We ran PBEsol on L12 PdCu$_{3}$ (Pm-3m, No. 221) (remark: not checked against measurements) and found that its dimensionless electron–phonon coupling λ$_{el}$-ph is 0.115, its transport EPC constant λ$_{tr}$ is 0.118 and its ω$_{log}$ is 16.6 meV.
When the initial uptake of bis(cyclopentadienyl)ruthenium after the inhibitor aniline (100 Pa; a full layer wherever it stays) on clean Ru(0001) compared with amorphous SiO$_{2}$ with an OH density of 4.1 nm⁻² (precursor at 10 Pa) is calculated with transition-state theory on r2SCAN+rVV10 (no better than guessing on published processes) (remark: this method missed its lab check on sticking probabilities; first steps on ideal surfaces, not a film's selectivity; one patch of a glass that a learned potential made; the slab has a lower form; this approach missed its lab check on selectivity; uptake on Ru(0001) may be too high), the log10 of the uptake rate ratio of Ru(0001) to SiO$_{2}$ at 150 °C is 18.2, the log10 of the uptake rate ratio of Ru(0001) to SiO$_{2}$ at 250 °C is 14.6 and the log10 of the uptake rate ratio of Ru(0001) to SiO$_{2}$ at 350 °C is 12.2.
When an O atom (bonded to 2 Si at 1.60 to 1.74 Å with an angle of 120°; 2.3 Å from the defect's centre; 0.6 Å into the amorphous SiO2 from the interface) at interstitial H (charge -1; at the interface) in a stack of SiO2 on Si(001) (model 2) is calculated with HSE06 ΔSCF (remark: atoms' shifts narrowly missed their lab check; one small model of the interface), the O 1s core-level shift relative to the same atom in the defect-free structure is -1.35 eV.
When the gas-phase dissociative ionization e⁻ + ZnMe(tBu) → Zn(tBu)⁺ + CH3 + 2 e⁻ is calculated with PBE0-D3(BJ)//ωB97X-D3(BJ) (remark: not checked against measurements), the thermochemical reaction threshold ΔE(0 K) is 9.40 eV.